formula & space group & case & theory & remark & smallest-magnitude principal value of the ²⁹Si hyperfine tensor [MHz] & ²⁹Si A-tensor principal component of second-largest magnitude [MHz] & ²⁹Si A-tensor eigenvalue of greatest magnitude [MHz] \\
\hline
4H-silicon carbide & - & defect pair of carbon on the silicon site and a boron substitutional on silicon, 4H polytype, charge 0, spin 1/2, on the quasi-cubic site of Si and the quasi-cubic site of Si, about C1 symmetry, nucleus: Si with 4 C at 1.86 to 1.92 Å, 1.92 Å from the atom with the most spin & HSE06 & the isotropic part lacks core polarization & 28.6 & 30.8 & 33.9 \\
beta-Si3N4 & P63/m & O on N's site next to Si on N's site, charge -1, spin 1/2, on the N site with 3 Si at a mean 1.74 Å and the N site with 3 Si at a mean 1.74 Å, about C1 symmetry, nucleus: Si with 3 Si at 2.17 to 2.19 Å, part of the defect, 2.54 Å from the atom with the most spin & HSE06 & the isotropic part lacks core polarization & -122 & -146 & -153 \\